First-principles data

crystal; symmetry; method; magnetic moment [μ_B/atom]
Ba2SiSe4; P2_1/m, no. 11; r²SCANh; 0.00